Computed values

GaCuOS in P2₁/c, #14, (001) face, 5.9 Å slab; DFT (r2SCAN); electron affinity χ 3.54 eV
Al3PAs2 in P63mc, (10-10) surface, 10.3 Å film; mBEEF (remark: doubtful: it includes the strain energy of another functional's geometry); E_surf 0.78 J/m^2
La₈SiSb₅ in I-4, #82; HSE03; near-Fermi-level density of states (DOS, window half-width ≈ 0.4 eV) 0.813 states/eV per atom
SrH₄N₂ in I4₁/amd, #141, (001) face, 10.9 Å slab; PET-MAD-S 1.6 (machine-learned potential); E_surf 0.41 J/m^2
Rb2RuCl5Br in I4mm, (100) surface, 10.6 Å film; DFT (PBEsol); E_vac − E_F 5.80 eV
M'-TaYO₄, tantalum-site gold (AuTa), site fraction 1/4; hybrid DFT (HSE06); length of lattice vector a 5.081 Å; lattice parameter b 5.569 Å; c lattice constant 5.325 Å; ⟨d⟩ from the doped site to its 6 NNs 1.990 Å; volumetric strain based on volume per atom 1.807 %
Ti2In in P63/mmc, neutral O interstitial, 36-atom cell, from the pure elements; BEEF-vdW (remark: doubtful: it includes the strain energy of another functional's geometry); defect formation energy -4.36 eV
Al₃CoY₃Si₂ in P31m, #157, neutral antisite cobalt on the silicon sublattice (CoSi), 27-atom host supercell, chemical potentials taken from the elemental phases; hybrid DFT (HSE06) (remark: doubtful: it includes the strain energy of another functional's geometry); defect formation energy 2.33 eV